Computed values

Task: estimate the r²SCAN+rVV10 with HSE06 band edges result for interstitial Si in SiAs4Se8 (F-43m) (at the chemical potential limit most favorable to the defect) (remark: further charges may be stable).
Answer: defect formation energy at the valence band maximum (q = +4) 0.42 eV, defect formation energy at the valence band maximum (q = +3) 0.90 eV, defect formation energy at the valence band maximum (q = +2) 1.25 eV, defect formation energy at the valence band maximum (q = +1) 2.27 eV and defect formation energy at the valence band maximum (q = 0) 3.30 eV

Q: What does r²SCAN give for the (111) surface of GaCaBaF7 (P2/c) (terminated by 4 F over 3 F, from the bulk band edges)?
A: The conduction band minimum below the vacuum level is 1.67 eV.

Q: What does r²SCAN give for the (001) surface of Sc2GeO5 (C2/c) (terminated by GeO over Sc)?
A: The O surface-atom displacement along the outward normal, referenced to the slab center is 0.30 angstrom and the Ge surface-atom displacement along the outward normal, referenced to the slab center is -0.62 angstrom.

Q: What does DD-RSH-CAM give for a B substitutional on O in monoclinic ZrO2 (Wyckoff 4e, x = 0.43, y = 0.17, z = 0.66) (remark: further charges may be stable)?
A: The (+1/+3) CTL above the VBM is 4.34 eV, the (+1/+3) CTL below the CBM is 1.93 eV, the (−1/+1) CTL above the VBM is 5.20 eV, the (−1/+1) CTL below the CBM is 1.07 eV, the (−3/−1) CTL above the VBM is 5.39 eV and the (−3/−1) CTL below the CBM is 0.89 eV.

Q: What does r²SCAN+rVV10 with HSE06 band edges give for the Te vacancy in CuYTe2 (P3m1) (Wyck. 1b, frac. coords. 1/3 2/3 0.75) (remark: further charges may be stable)?
A: The (0/+2) CTL above the VBM is 0.22 eV and the (0/+2) CTL below the CBM is 0.91 eV.

Task: estimate the r²SCAN with HSE06 band edges result for N on O's site in Cd2ZnO3 (Imm2) (site 2b at 0 0.5 0.72, in the growth that favours it most) (remark: further charges may be stable).
Answer: defect formation energy at the valence band maximum (q = +2) 2.03 eV, defect formation energy at the valence band maximum (q = 0) 2.97 eV and defect formation energy at the valence band maximum (q = -1) 4.44 eV

Task: estimate the r²SCAN+rVV10 result for the (010) surface of ScPSe2S2 (P-1) (ending in Se over S, from the bulk band edges).
Answer: VBM depth below vacuum 6.52 eV

Task: estimate the r²SCAN+rVV10 result for the (001) surface of BiSrLi (Pnma) (terminated by Sr over Bi).
Answer: unoccupied surface-state position below the conduction band edge 0.40 eV and mean tensile surface stress (τ_11 + τ_22)/2 0.1 N/m

Task: estimate the r²SCAN result for the (001) surface of Y4Si2O7S3 (I4_1/amd) (terminated by half a plane of S over 4 O).
Answer: S surface-atom displacement along the outward normal, referenced to the slab center -0.18 angstrom

Q: What does r²SCAN give for the (001) surface of ScTi2N3 (Immm) (ending in half a plane of ScN over TiN)?
A: The E_surf is 2.16 J/m^2.

Task: estimate the HSE06 result for Cl on O's site in CaMg(AsO4)F (C2/c) (site 8f at 0.18 0.44 0.92).
Answer: (−1/+1) CTL above the VBM 4.17 eV and (−1/+1) CTL below the CBM 2.15 eV

Task: estimate the r²SCAN result for the (10-10) surface of Ir2NiF9 (P321) (terminated by F over F and IrF2).
Answer: electron work function 7.11 eV